Calculated properties

NaBiF₆ (sodium hexafluorobismuthate) (R3̄), Mg-for-Na substitution (Mg_Na), 1 in 4 by r²SCAN (remark: doubtful) → total magnetization of the cell 0.481 Bohr magnetons, max. atomic spin moment ms 0.030 Bohr magnetons
In₅GaSe₆ (P3m1), Pb-for-In substitution (Pb_In) (site 2 of 5), 1 in 20 by r2SCAN+rVV10 (remark: doubtful: the moment doesn't fit the electron count, so bands are partly filled on this k-mesh) → total magnetization of the cell 0.556 Bohr magnetons, max. atomic spin moment ms 0.084 Bohr magnetons
Ba2Zn2O2SeTe (P3m1), I substituting for Se, 1 in 4 by HLE16 (remark: doubtful) → total magnetization of the cell 1.014 Bohr magnetons
Y₃Sc₄N₇ (R3̄m), neutral Y vacancy (V_Y) (site 2 of 2), 42-atom cell by r²SCAN (remark: doubtful: the moment doesn't fit the electron count, so bands are partly filled on this k-mesh) → total magnetization of the cell 2.176 Bohr magnetons, max. atomic spin moment ms 0.295 Bohr magnetons
NiCdF₆ (R3̄), neutral Ni vacancy (V_Ni), 32-atom cell by r²SCAN → total magnetization of the cell 4 Bohr magnetons, max. atomic spin moment ms 0.695 Bohr magnetons
Zn3Mo2O9 (P21/m), Ti substituting for Mo (site 2 of 2), 1 in 4 by PBEsol (remark: doubtful: the moment doesn't fit the electron count, so bands are partly filled on this k-mesh) → total magnetization of the cell 1.839 Bohr magnetons, max. atomic spin moment ms 0.244 Bohr magnetons
Ti4AlN3 (P63/mmc), Cr substituting for Al, 12.5% Cr by HSE06 (remark: doubtful) → total magnetization of the cell 3 Bohr magnetons
MgGd3AlS7 (P63), neutral Gd vacancy, 24-atom cell by PBEsol (remark: doubtful) → total magnetization of the cell 33.23 Bohr magnetons, max. atomic spin moment ms 6.919 Bohr magnetons